First-principles data

With PET-MAD-S 1.6 (machine-learned potential), we obtain for the (010) facet of orthorhombic Sr2MgSb2 (Cmc21, orthorhombic) (8.8 Å film) a surface energy of 0.66 J/m2.

With DFT-r2SCAN, we obtain for the (101) facet of tetragonal BeCu2I4 (I-42m, tetragonal) (15.8 Å film) a surface energy of 0.12 J/m2.

Calculations on the (010) facet of triclinic TaNb3Mo (P-1, triclinic) (10.3 Å film) with r2SCAN+SOC (remark: doubtful: it includes the strain energy of another functional's geometry) yield a surface energy of 2.56 J/m2.

Calculations on the (110) facet of tetragonal MgCo3Al2 (P4/mmm, tetragonal) (8.1 Å film) with DFT (LDA) (remark: doubtful: it includes the strain energy of another functional's geometry) yield a surface energy of 2.52 J/m2.

With DFT-r2SCAN, we obtain for the (100) surface of LaY4As5 (C2/m) (11.9 Å film) a surface energy of 1.70 J/m2.

Calculations on the (11-20) facet of rhombohedral Mn3Fe2Co2 (R-3m, rhombohedral) (4.8 Å film) with vdW-DF3-opt1 (remark: doubtful: it includes the strain energy of another functional's geometry) yield a surface energy of 3.40 J/m2.

Calculations on the (110) facet of tetragonal BaPdP (I41md, tetragonal) (12.4 Å film) with r2SCAN+SOC (remark: doubtful: it includes the strain energy of another functional's geometry) yield a surface energy of 0.67 J/m2.

Calculations on the (11-20) facet of trigonal BaIrGaO6 (P312, trigonal) (5.2 Å film) with DFT (LDA) (remark: doubtful: it includes the strain energy of another functional's geometry) yield a surface energy of 0.81 J/m2.

Calculations on the (11-20) facet of hexagonal ordered Ba0.5Ca0.5As (P-6m2, hexagonal) (14.2 Å film) with r2SCAN+D4 yield a surface energy of 0.86 J/m2.

With HSEsol, we obtain for the (100) surface of InAlS2 (C2) (20.0 Å film) (remark: doubtful: it includes the strain energy of another functional's geometry) a surface energy of 0.03 J/m2.

Calculations on the (311) surface of VPt3 (Pm-3m) (7.0 Å film) with PET-OMat-S (machine-learned potential) yield a surface energy of 1.99 J/m2.

Calculations on the (11-20) facet of rhombohedral Ca3La2 (R-3m, rhombohedral) (7.5 Å film) with HISS (remark: doubtful: it includes the strain energy of another functional's geometry) yield a surface energy of 0.67 J/m2.

Calculations on the (110) surface of Hf4C3N (P4/mmm) (4.6 Å film) with DFT-HSE06 (remark: doubtful: it includes the strain energy of another functional's geometry) yield a surface energy of 1.94 J/m2.

Calculations on the (010) facet of orthorhombic CrGa2Sb2 (Ibam, orthorhombic) (5.8 Å film) with DFT (LDA) (remark: doubtful: it includes the strain energy of another functional's geometry) yield a surface energy of 0.47 J/m2.

With DFT-PBEsol, we obtain for the (110) facet of tetragonal Ti3MoCu2 (P4/mmm, tetragonal) (8.9 Å film) a surface energy of 2.15 J/m2.

Calculations on the (110) facet of monoclinic Ge2SnTe4 (C2/m, monoclinic) (15.5 Å film) with DFT-HSE06 (remark: doubtful: it includes the strain energy of another functional's geometry) yield a surface energy of 0.10 J/m2.